TiN electrode on a dielectric bilayer of 1.9 nm HfO2 and 0.7 nm SiO2 with 2 zirconium, 3 nitrogen and 4 molybdenum atoms in the capping, oxygen and contact planes respectively by PBEsol interface lineup with HSE06 oxide band edges => EWF 4.65 eV